Computed values

TaHfW4 (C2/m); r2SCAN meta-GGA; ⟨d_NN⟩ (Hf site, 8-fold coordination): 2.865 Å
MnAgIn2Te4 (I-42m), biaxial ε_∥ = +1.5%, (001) plane; r2SCAN meta-GGA; magnetization M: 0.53 Bohr magnetons per atom